Computed values

low-density a-InGaZnO4 (ρ = 4.75 g/cm³), O atom (bonded to 4 Zn; 3.52 Å from the defect) at an O vacancy holding two H (charge 0; as two H on metals; the missing O was bonded to 1 In and 3 Zn; nearest metals Zn at 1.9 Å, In at 2.0 Å, Zn at 2.1 Å, Zn at 2.9 Å and Zn at 3.1 Å) by LAK on r2SCAN geometries (remark: such values missed their lab check; a learned potential made the glass) -> C_Q (e²qQ/h) of ¹⁷O -3.02 MHz
amorphous oxide with a metal composition of In:Ga:Zn = 3:1:2, O atom (bonded to 1 In, 1 Ga and 2 Zn at 1.85 to 2.54 Å), quenched structure 7, no defects by r2SCAN with semicore states (remark: such values missed their lab check; a learned potential made the glass) -> C_Q (e²qQ/h) of ¹⁷O 3.61 MHz
amorphous oxide with a metal composition of In:Ga:Zn = 4:2:3, O atom (bonded to 4 Zn; 3.32 Å from the defect) at an O vacancy (charge 0; the missing O was bonded to 1 In, 1 Ga and 1 Zn; nearest metals Ga at 1.5 Å, Zn at 1.6 Å, In at 2.1 Å, In at 3.2 Å and In at 3.4 Å) by HSE06 on r2SCAN geometries (remark: such values missed their lab check; a learned potential made the glass) -> C_Q (e²qQ/h) of ¹⁷O -2.70 MHz
amorphous oxide with a metal composition of In:Ga:Zn = 1:3:2, O atom (bonded to 2 Ga and 1 Zn; to 3 Ga and 1 Zn without the defect; 3.15 Å from the defect) at an O vacancy (charge 0; the missing O was bonded to 2 In, 1 Ga and 1 Zn; nearest metals In at 1.8 Å, In at 1.9 Å, Ga at 2.2 Å, Zn at 2.5 Å and Ga at 3.6 Å) by LAK on r2SCAN geometries (remark: such values missed their lab check; a learned potential made the glass) -> C_Q (e²qQ/h) of ¹⁷O -3.97 MHz
amorphous oxide with a metal composition of In:Ga:Zn = 3:2:1, O atom (of a hydroxyl; neighbours Ga at 1.85 Å (which has 4 O), Zn at 2.18 Å (5 O); H at 0.972 Å; 0.97 Å from the defect) at interstitial H (charge +1; as a hydroxyl; nearest metals Ga at 2.4 Å, Zn at 2.5 Å, Ga at 3.1 Å, In at 3.2 Å and Zn at 3.7 Å) by r²SCAN (remark: such values missed their lab check; a learned potential made the glass; the sign means little, as η is near 1) -> C_Q (e²qQ/h) of ¹⁷O -6.64 MHz, EFG asymmetry parameter η 0.91
amorphous In2O3, O atom (bonded to 4 In; 3.48 Å from the defect) at an O vacancy holding one H (charge +1; as H on metal; the missing O was bonded to 4 In; nearest metals In at 1.8 Å, In at 2.6 Å, In at 2.6 Å, In at 3.6 Å and In at 3.6 Å) by LAK on r2SCAN geometries (remark: such values missed their lab check; a learned potential made the glass; includes a lasting rearrangement of the glass) -> C_Q (e²qQ/h) of ¹⁷O 2.41 MHz
amorphous Ga-Zn oxide (Ga:Zn = 1:1), O atom (bonded to 1 Ga and 3 Zn; 3.92 Å from the defect) at interstitial H (charge -1; as H on metal; nearest metals Zn at 1.6 Å, Ga at 2.6 Å, Zn at 2.6 Å, Zn at 3.0 Å and Ga at 3.1 Å) by LAK on r2SCAN geometries (remark: such values missed their lab check; a learned potential made the glass; usually not the lowest form at this charge) -> C_Q (e²qQ/h) of ¹⁷O 3.84 MHz
amorphous oxide with a metal composition of In:Ga:Zn = 2:1:1, O atom (bonded to 4 In; 2.99 Å from the defect) at interstitial H (charge -1; as H on metal; nearest metals In at 1.8 Å, In at 1.9 Å, Ga at 2.8 Å, In at 3.4 Å and Ga at 3.5 Å) by LAK on r2SCAN geometries (remark: such values missed their lab check; a learned potential made the glass; usually not the lowest form at this charge; the sign means little, as η is near 1) -> C_Q (e²qQ/h) of ¹⁷O 1.87 MHz